Calculated properties

r2SCAN predicts that B2 YRh (Pm-3m) has a τ_Drude (300 K, r2SCAN, SOC-corrected where applicable) of 39.2 fs, a phonon-limited resistivity at 77 K from the Ziman formula (r2SCAN, including any spin-orbit correction) of 1.13 μΩ·cm, an ωp (r2SCAN + SOC correction, if any) of 4.59 eV, a (1/ρ)(dρ/dT) of the phonon-limited resistivity at 300 K in r2SCAN with any SOC correction of 0.350 % per K, a resistivity along the most resistive direction divided by that along the least resistive (r²SCAN, any spin-orbit correction included) of 1.00 and a ρph(300 K) along the best-conducting direction (r2SCAN, SOC-corrected where applicable) of 5.92 μΩ·cm.

r2SCAN gives NbCu2 (P6/mmm) a τ_Drude (300 K, r2SCAN, SOC-corrected where applicable) of 21.5 fs, a phonon-limited resistivity at 77 K from the Ziman formula (r2SCAN, including any spin-orbit correction) of 1.21 μΩ·cm, an ωp (r2SCAN + SOC correction, if any) of 4.84 eV, a (1/ρ)(dρ/dT) of the phonon-limited resistivity at 300 K in r2SCAN with any SOC correction of 0.373 % per K, a maximum-to-minimum directional resistivity ratio of 8.72 and a minimum eigenvalue of the electron-phonon resistivity tensor ρe-ph at 300 K of 3.97 μΩ·cm.

r2SCAN gives MgAg5 (P-62m) a τ_Drude (300 K, r2SCAN, SOC-corrected where applicable) of 22.3 fs, a phonon-limited resistivity at 77 K from the Ziman formula (r2SCAN, including any spin-orbit correction) of 0.62 μΩ·cm, an ωp (r2SCAN + SOC correction, if any) of 8.20 eV, a (1/ρ)(dρ/dT) of the phonon-limited resistivity at 300 K in r2SCAN with any SOC correction of 0.350 % per K, a maximum-to-minimum directional resistivity ratio of 1.13 and a minimum eigenvalue of the electron-phonon resistivity tensor ρe-ph at 300 K of 3.01 μΩ·cm.